orthorhombic MgAlSbTe in Pmn21, No. 31
functional: r2SCAN+rVV10
mean atomic volume: 31 A^3/atom

tetragonal CuCdZnAlTe4 in I-4, No. 82
functional: r2SCAN
density: 5.48 g/cm^3
energy above the convex hull of competing phases: 8 meV/atom
E_coh: 2.88 eV atom⁻¹

hexagonal Pt3InGa2 in P6/mmm, No. 191
functional: PBEsol
G: 66 GPa
elastic modulus (E): 173 GPa

MgIn4Se7 in C2
functional: HSEsol
magnetic moment per atom: 0.0 μB per atom

Sr4Ga11Ge12 in Pm-3n, (110) surface
functional: r2SCAN
work function Φ: 4.0 eV

Cu2Pd2O3 in I41/amd
functional: r2SCAN+U
formation energy: -0.6 eV atom⁻¹

rhombohedral KNaSn2Cl6 in R3, No. 146
functional: r2SCAN
optical dielectric constant: 3.30

Mg8Ti3NbCO7N4 in P3m1
functional: r2SCAN, from the optical spectrum
free-carrier plasma frequency ω_p: 2.86 eV

rhombohedral Mg2Cd2SeS3 in R3m, No. 160, temperature: 300
functional: r2SCAN
lattice thermal conductivity along [001] at room temperature obtained by solving the BTE with r2SCAN force constants: 3.66 W/m-K

cubic MgO2 in Pa-3, No. 205
functional: r2SCAN
bulk modulus B: 143 GPa

monoclinic Na7CN2 in C2/m, No. 12
functional: r2SCAN
formation energy: -0.3 eV atom⁻¹

cubic ScAu2Sn in Fm-3m, No. 225
functional: r2SCAN
formation energy: -0.6 eV atom⁻¹

monoclinic LiBa2AlS4 in P21/m, No. 11
functional: r2SCAN
calculated minimum direct band gap: 2.81 eV

Mg3Sb2 in I41/acd
functional: r2SCAN
formation energy: -0.5 eV atom⁻¹
expt.: Mg3Sb2 (P-3m1): formation enthalpy -68.1 kcal/mol

tetragonal La2BiO2 in I4/mmm, No. 139
functional: r2SCAN+rVV10
density: 7.39 g/cm^3
energy above the convex hull of competing phases: -105 meV/atom
E_coh: 6.29 eV atom⁻¹
electronic DOS g(E_F): 0.15 per eV per atom

rhombohedral Ca5MgZn8O2N8 in R-3m, No. 166
functional: r2SCAN with the gap of HSE06, with independent particles
193 nm k value of the film: 1.25
n_film(193 nm): 2.27

CuPt-ordered GaAlAs2
functional: HSE06
magnetic moment per atom: 0.0 μB per atom

trigonal NiCuAl3 in P-3m1, No. 164
functional: r2SCAN
minimum over directions of the phonon-limited resistivity ρ at room temperature (r2SCAN, with SOC correction if any): 4.31 μΩ cm

cubic NaLiTlBi in F-43m, No. 216
functional: HSE06
remark: without spin-orbit coupling
calculated band gap: 0.3 eV

tetragonal Sc2Co3Ga9 in P4/mmm, No. 123
functional: a learned potential, on a structure that the potential relaxed and DFT didn't
V_MLIP (MLIP-relaxed geometry, not DFT-relaxed): 14.73 A^3/atom
formation energy from a machine-learning potential on its own relaxed structure without DFT relaxation: -0.433 eV atom⁻¹
MLIP energy above competing phases (MLIP-relaxed structure, no DFT relaxation): 65 meV/atom

rhombohedral Ba2Sr2Bi3SnO12 in R-3, No. 148
functional: r2SCAN+rVV10
density: 7.48 g/cm^3
E_coh: 4.84 eV atom⁻¹
electronic DOS g(E_F): 0.161 per eV per atom

orthorhombic Pb2Al2O5 in Pbcn, No. 60, start: r²SCAN, carriers: holes
functional: G₀W₀@r2SCAN, with spin-orbit coupling where it matters, at 300 K
G0W0 hole density-of-states effective mass: 4.47 m0

orthorhombic Ir2Ga3 in Pbcn, No. 60
functional: r2SCAN
G: 49 GPa
elastic modulus (E): 135 GPa

tetragonal MgIn2SiP4 in I-42m, No. 121, (110) facet
functional: r2SCAN
surface energy: 0.8 J m⁻²